Computed values

Crystal; Space group; System; Functional; Volume [Å³ per atom]
AlB7N6P2; Cm; at 3 GPa; PET-MAD-S 1.6+D3(BJ) (machine-learned potential); 10.1
Cd2HgS2Se; P3m1; -; PET-OMAD-S (machine-learned potential); 26.0